According to PBEsol, Sn4CdHg3S8 (space group P-3m1) has a formation energy from the elements of -0.25 eV/atom.

According to MGGAC, the (100) surface of Sr2Ni3 (space group Immm) (6.3 Å film) has a work function of 2.75 eV.

At the r²SCAN level, a neutral vacant Ca site (10-fold site) in SrCa3Rh (space group P-1) (relative to the pure elements, supercell of 30 atoms) shows a formation energy of 1.63 eV.

According to r²SCAN, HfTi3CN2 (space group P1) has a V/N of 11.7 A^3/atom.